As3TeSe2 (No. 164) | r²SCAN+D4 | mass density 5.80 g/cm^3 | signed distance to the hull of all other phases (positive above) 35 meV per atom | DOS at the Fermi level 0.02 per eV per atom
YSb3Se6 (No. 11) | r²SCAN+rVV10 | mass density 5.73 g/cm^3 | signed distance to the hull of all other phases (positive above) 46 meV per atom | cohesive energy per atom 3.61 eV/atom
BaY2O4 (Pnma) | r²SCAN | elongation of the equilibrium crystal shape 1.11 | Wulff shape flatness 1.057 | percentage area of the main crystallographic form in the equilibrium habit 22 % | weighted surface energy of the Wulff shape 1.08 J m⁻² | formation energy of a 5-nanometer particle -3.450 eV/atom | sphericity of the Wulff shape 0.93
GaCu3Li2 (No. 166) | r²SCAN | shear modulus G 41 GPa | Young's modulus 105 GPa
(12-1)-oriented Al12Sc11AcN24 surface (No. 6) | r²SCAN | E_surf 1.6 J m⁻²
Nb2Se2S (No. 11) | r²SCAN+D4 | formation energy per atom -1.1 eV/atom
TaCuK2S4 (No. 70) | r²SCAN | formation energy per atom -1.3 eV/atom
GdNa3I3Br3 (No. 146) | r²SCAN+rVV10 | V/N 34 A^3/atom
Al4Y2Sr6O15 (No. 5) | HSE | calculated minimum direct band gap 5.80 eV
Mn3Li2Si3O10 (No. 15), neutral O monovacancy | r²SCANh | net moment change per monovacancy (ΔM_vac) 0.00 μB
Mg8Sn8Sb15O (C2) | HSEsol | V/N 32 A^3/atom
VSCl (No. 59) | r²SCAN+D4 | V/N 20 A^3/atom
(211)-oriented Sr3GeO5 surface (No. 108) | r²SCAN (remark: perhaps lowered by a distortion) | E_surf 1.1 J m⁻²
(110)-oriented SnSc3C surface (No. 221) | r²SCAN | E_surf 1.8 J m⁻²
Y6N5 (C2/m) | r²SCAN | elongation of the equilibrium crystal shape 1.01 | Wulff shape flatness 1 | percentage area of the main crystallographic form in the equilibrium habit 66 % | weighted surface energy of the Wulff shape 1.103 J m⁻² | formation energy of a 5-nanometer particle -1.606 eV/atom | sphericity of the Wulff shape 0.81
TiMg4N4 (No. 63), neutral N monovacancy | r²SCAN | net moment change per monovacancy (ΔM_vac) 1 μB
Au2Y3Ca (No. 26) | r²SCAN | formation energy per atom -0.7 eV/atom
Ir2La4NCl (No. 166), no spin | r²SCAN+D4 | formation energy per atom -1.2 eV/atom
Rh2Hg2B (Cmcm) | r²SCAN (remark: another defect is cheaper) | minimum site-exchange energy of two unlike atoms 1.34 eV
Ca2Ba2P3 (No. 12) | r²SCAN+rVV10 | mass density 3.51 g/cm^3 | signed distance to the hull of all other phases (positive above) 36 meV per atom | cohesive energy per atom 4.08 eV/atom
NbHfB2 (No. 38) | r²SCAN+rVV10 | calculated band-gap energy 0.0 eV
LTO NiLa2O4 | a search for hops corrected in HSE06 (with a learned potential, which alone relaxed some or all structures) (remark: here with no correction for the supercell's size) | HSE06 hybrid-functional diffusion barrier of oxygen vacancies along the easiest route 0.75 eV
ZnTe (F-43m), (110) surface | r²SCAN+rVV10 | E_surf 0.4 J m⁻² [expt.: surface energy 0.56 J/m² ((110) face, fracture energy, fracture experiments)]
InNbO4 (P2/c) | r²SCAN | surface V_O formation energy 3.67 eV